SnPbS₂ (space group R3̄m), neutral Pb-on-S antisite (next to 6 Pb), 32-atom host supercell by r²SCAN → average outward displacement of the defect's nearest neighbors 0.067 Å, maximum host-atom displacement Δr_max 0.203 Å
GaCr₂Se₄ (space group Fd3̄m), neutral Se-on-Ga antisite, 28-atom host supercell by GGA-PBEsol → average outward displacement of the defect's nearest neighbors 0.139 Å, maximum host-atom displacement Δr_max 0.184 Å
SnHfMg₂O₆ (space group R3), neutral Mg monovacancy (site 2 of 2), 40-atom host supercell by HSE → average outward displacement of the defect's nearest neighbors 0.212 Å, maximum host-atom displacement Δr_max 0.287 Å
MgK₂C₂O₆ (space group R3̄m), neutral O monovacancy, 44-atom host supercell by r²SCAN → average outward displacement of the defect's nearest neighbors -0.132 Å, maximum host-atom displacement Δr_max 0.134 Å
Al₃Ag₄ (space group R3), neutral Ag monovacancy (site 1 of 2), 28-atom host supercell by r²SCAN → average outward displacement of the defect's nearest neighbors -0.047 Å, maximum host-atom displacement Δr_max 0.111 Å
Zn₃AuIr₂ (space group Cmmm), neutral Au-on-Ir antisite, 24-atom host supercell by r²SCAN (remark: doubtful: the result may have an error that comes from the set-up or the analysis) → average outward displacement of the defect's nearest neighbors 0.024 Å
CuPd₆Nb (space group P4/mmm), neutral Pd-on-Cu antisite, 32-atom host supercell by r²SCAN → average outward displacement of the defect's nearest neighbors 0.023 Å, maximum host-atom displacement Δr_max 0.027 Å
Ba6Ga5N (space group R-3c), neutral N-on-Ga antisite (4-fold site), 24-atom cell by r²SCAN → average outward displacement of the defect's nearest neighbors 0.016 Å, maximum host-atom displacement Δr_max 0.156 Å
CaLa₂CBi (space group P4/mmm), neutral Bi-on-Ca antisite, 30-atom host supercell by r²SCAN → average outward displacement of the defect's nearest neighbors 0.150 Å, maximum host-atom displacement Δr_max 0.408 Å
Hg₂CdSTe₂ (space group C2), neutral Cd monovacancy, 24-atom host supercell by r²SCAN → average outward displacement of the defect's nearest neighbors -0.197 Å, maximum host-atom displacement Δr_max 0.557 Å
Al₃Ni₃PtCo (space group Pm), neutral Al monovacancy (site 2 of 3), 24-atom host supercell by r²SCAN → average outward displacement of the defect's nearest neighbors -0.037 Å, maximum host-atom displacement Δr_max 0.056 Å
NiMoTiHf (space group P4mm), neutral Ni monovacancy, 32-atom host supercell by r²SCAN → average outward displacement of the defect's nearest neighbors 0.010 Å, maximum host-atom displacement Δr_max 0.047 Å
Co₂FeS₄ (space group I4₁/amd), neutral Fe-on-Co antisite, 28-atom host supercell by r²SCAN → average outward displacement of the defect's nearest neighbors -0.005 Å, maximum host-atom displacement Δr_max 0.022 Å
NiCo₃As₃S₅ (space group R3), neutral As monovacancy, 24-atom host supercell by r²SCAN → average outward displacement of the defect's nearest neighbors -0.015 Å, maximum host-atom displacement Δr_max 0.185 Å
Cu₃NiSc₄ (space group P4/mmm), neutral Sc monovacancy (8-fold site), 32-atom host supercell by r²SCAN → average outward displacement of the defect's nearest neighbors 0.128 Å, maximum host-atom displacement Δr_max 0.334 Å
Zn₈Sc₃Y (space group P3m1), neutral Zn-on-Sc antisite (next to 3 Sc, 1 Y and 12 Zn), 36-atom host supercell by r²SCAN → average outward displacement of the defect's nearest neighbors -0.010 Å, maximum host-atom displacement Δr_max 0.177 Å